Computed values

* amorphous InGaZnO4 (cooled at 270 K/ps), Ga atom (bonded to 5 O; 3.59 Å from the defect) at interstitial H (charge -1; as H on metal; nearest metals Zn at 1.6 Å, In at 1.9 Å, Zn at 2.9 Å, In at 3.1 Å and Ga at 3.2 Å): LAK on r²SCAN geometries (remark: such values missed their lab check; a learned potential made the glass; usually not the lowest form at this charge) gallium-71 quadrupolar coupling C_Q -31.5 MHz
* Ga$_2$O$_3$ with an amorphous structure, Ga atom (bonded to 5 O; 2.81 Å from the defect) at an O vacancy holding two H (charge +2; as one H on metal and a hydroxyl; the missing O was bonded to 3 Ga; nearest metals Ga at 1.8 Å, Ga at 1.9 Å, Ga at 2.4 Å, Ga at 3.1 Å and Ga at 3.5 Å): LAK on r²SCAN geometries (remark: such values missed their lab check; a learned potential made the glass) gallium-71 quadrupolar coupling C_Q 16.4 MHz